Calculated properties

H-covered Si(001)-2×1, strained by −3.0% in its plane, reaction Ge (second layer) + Si (top layer) → Ge (top layer) + Si (second layer) (direct exchange between the top two layers; the two bonded atoms swap places directly, with no adatom or vacancy to help), 2.22 nm² cell / transition-state theory on r2SCAN+rVV10 (remark: not checked against measurements) / decadic logarithm of the kinetic constant for passing over the barrier, k in s⁻¹, at 400 °C: -10.8 / decadic logarithm of the kinetic constant for passing over the barrier, k in s⁻¹, at 600 °C: -5.0 / decadic logarithm of the kinetic constant for passing over the barrier, k in s⁻¹, at 800 °C: -1.4 / decadic logarithm of the kinetic constant for passing over the barrier, k in s⁻¹, at 1000 °C: 1.1
β-Si3N4(0001) with 6.0 NH2 and 6.0 NH per nm², etch step (*N)2(*NH)ZrF + HF(g) + H2O(g) → (*N)2ZrF2···*NH2 + H2O(g) (HF adding across the Zr-N back bond (to *NH), with H2O as the proton's relay; Zr in place of the reacting Si atom; the site also has a dative bond to *NH), 1.50 nm² cell / transition-state theory on HSE06-D3(BJ)//r2SCAN+rVV10 with a ωB97M-V cluster correction (remark: r2SCAN+rVV10 missed its lab check on barriers) / log10 of the forward rate constant (s⁻¹) at 25 °C, starting from the adsorbed reactant: 5.1 / log10 of the forward rate constant (s⁻¹) at 250 °C, starting from the adsorbed reactant: 8.4 / log10 of the forward rate constant (s⁻¹) at 600 °C, starting from the adsorbed reactant: 10.2
clean Ge(001)-(2×1) apart from the reaction site, reaction SiH2* → SiH* + H* (decomposition of an adsorbed fragment; the group's H moves to a surface Ge atom that is bonded to its site) bridging neighbouring atoms of two dimers in one row (Ge and Sn), A = 2.56 nm² per surface cell / transition-state theory on HSE06-D3(BJ)//r2SCAN+rVV10 (remark: r2SCAN+rVV10 missed its lab check on barriers; the surface rearranged as it relaxed) / log10(k/s⁻¹) from the start of the reaction path at 300 °C: 4.9 / log10(k/s⁻¹) from the start of the reaction path at 400 °C: 6.2 / log10(k/s⁻¹) from the start of the reaction path at 500 °C: 7.1
(111) surface of germanium with every outermost atom terminated by a single hydrogen atom, etch step (*Ge)3GeH + HF(g) + H2O(g) → (*Ge)3GeF + H2(g) + H2O(g) (HF replacing H, with H2O as the proton's relay), simulation cell of 1.25 nm² / transition-state theory on HSE06-D3(BJ)//r2SCAN+rVV10 with a ωB97M-V cluster correction (remark: r2SCAN+rVV10 missed its lab check on barriers) / log10 of the forward rate constant (s⁻¹) at 25 °C, starting from the adsorbed reactant: -16.6 / log10 of the forward rate constant (s⁻¹) at 250 °C, starting from the adsorbed reactant: -5.0 / log10 of the forward rate constant (s⁻¹) at 600 °C, starting from the adsorbed reactant: 1.2
OH-covered a-InGaZnO4 with 6.9 OH nm⁻², reaction O-Mg(C5H5)* + H2O → O-Mg(OH)* + CpH (co-reactant's ligand exchange; following O-H* + MgCp2 → O-Mg(C5H5)* + CpH; the grafted Mg is bonded to one O and one OH of the surface), A = 1.16 nm² per surface cell / transition-state theory on HSE06-D3(BJ)//r2SCAN+rVV10 (remark: r2SCAN+rVV10 missed its lab check on barriers; one patch of a glass that a learned potential made; the products lie above the transition state) / base-10 logarithm of the rate constant (s⁻¹) at 400 °C, with the adsorbed state as the initial state: 8.4
otherwise hydrogen-terminated silicon (001)-(2×1) with one gallium atom in the nearest equivalent top site not bonded to the reaction site, reaction Si2H6(g) → SiH3* + SiH3* (dissociative adsorption) at the two atoms of one dimer (bare Si and bare Si), no H on Ga, 2.36 nm² surface cell / transition-state theory on rev-vdW-DF2//r2SCAN+rVV10 (remark: r2SCAN+rVV10 missed its lab check on barriers) / base-10 logarithm of the rate constant (s⁻¹) at 800 °C, with the adsorbed state as the initial state: 9.5 / base-10 logarithm of the rate constant (s⁻¹) at 1000 °C, with the adsorbed state as the initial state: 10.0
Ti(0001) whose terrace holds 3.4 F atoms per nm², etch step *TiF2 + *F → TiF3(g) (the Ti is an adatom, and takes F from the terrace), surface area of 1.19 nm² per cell / transition-state theory on r2SCAN+rVV10 (remark: not checked against measurements; a higher saddle may lie on the way; r2SCAN+rVV10's magnetism here may be an artefact; the products lie above the transition state; the saddle may be that of another motion) / decimal logarithm of the rate constant for surmounting the barrier (s⁻¹) at T = 25 °C: 2.8 / decimal logarithm of the rate constant for surmounting the barrier (s⁻¹) at T = 250 °C: 7.3 / decimal logarithm of the rate constant for surmounting the barrier (s⁻¹) at T = 600 °C: 9.7
α-cristobalite SiO2(101) with 4.9 Si-H per nm², etch step (*O)3SiH + HF(g) + H2O(g) → (*O)3SiF + H2(g) + H2O(g) (HF replacing H, with H2O as the proton's relay), simulation cell of 1.63 nm² / transition-state theory on rev-vdW-DF2//r2SCAN+rVV10 (remark: r2SCAN+rVV10 missed its lab check on barriers) / log10 of the forward rate constant (s⁻¹) at 25 °C, starting from the adsorbed reactant: -7.8 / log10 of the forward rate constant (s⁻¹) at 250 °C, starting from the adsorbed reactant: 0.2 / log10 of the forward rate constant (s⁻¹) at 600 °C, starting from the adsorbed reactant: 4.4
Cl/Si(001)-(2×1), Cl-covered everywhere but the reaction site, reaction SiH2Cl2(g) → SiHCl2* + H* (dissociative adsorption) at the two atoms of one dimer (bare Si and bare Si), A = 2.36 nm² per surface cell / transition-state theory on HSE06-D3(BJ)//r2SCAN+rVV10 (remark: r2SCAN+rVV10 missed its lab check on barriers) / base-10 logarithm of the rate constant (s⁻¹) at 800 °C, with the adsorbed state as the initial state: 10.6 / base-10 logarithm of the rate constant (s⁻¹) at 1000 °C, with the adsorbed state as the initial state: 10.8
hydroxylated cubic bixbyite In2O3(111) with 3.4 bridging OH groups per nm², reaction O-H* + HfCl4 → O-HfCl3* + HCl (first ligand exchange), A = 1.78 nm² per surface cell / transition-state theory on ωB97M-V//r2SCAN+rVV10 (remark: r2SCAN+rVV10 missed its lab check on barriers; the products lie above the transition state; the saddle may be that of another motion) / base-10 logarithm of the rate constant (s⁻¹) at 100 °C, with the adsorbed state as the initial state: -5.1 / base-10 logarithm of the rate constant (s⁻¹) at 200 °C, with the adsorbed state as the initial state: -1.1 / base-10 logarithm of the rate constant (s⁻¹) at 300 °C, with the adsorbed state as the initial state: 1.5 / base-10 logarithm of the rate constant (s⁻¹) at 400 °C, with the adsorbed state as the initial state: 3.3
Mo(110) with 3.6 F per nm² on its terrace, etch step *MoOF + *F → MoOF2(g) (the Mo is an adatom, and takes F from the terrace), 1.12 nm² cell / transition-state theory on RPBE//r2SCAN+rVV10 (remark: not checked against measurements; a higher saddle may lie on the way; a lower path may exist; the products lie above the transition state) / decimal logarithm of the rate constant for surmounting the barrier (s⁻¹) at T = 25 °C: 0.7 / decimal logarithm of the rate constant for surmounting the barrier (s⁻¹) at T = 250 °C: 5.8 / decimal logarithm of the rate constant for surmounting the barrier (s⁻¹) at T = 600 °C: 8.5
stepped 4H-SiC(0001) surface with bilayer steps, H-terminated except at the reaction site, reaction SiH2Cl* + H* → SiH2* + HCl(g) (elimination from an adsorbed fragment; the group's Cl leaves with the other site's H, and its Si atom bonds to that site) at an atom of a step's edge and a top atom bonded to it (C-SiH2Cl and Si-H), A = 2.62 nm² per surface cell / transition-state theory on RPBE//r2SCAN+rVV10 (remark: not checked against measurements) / log10(k/s⁻¹) from the start of the reaction path at 1100 °C: 5.4 / log10(k/s⁻¹) from the start of the reaction path at 1350 °C: 6.8 / log10(k/s⁻¹) from the start of the reaction path at 1600 °C: 7.8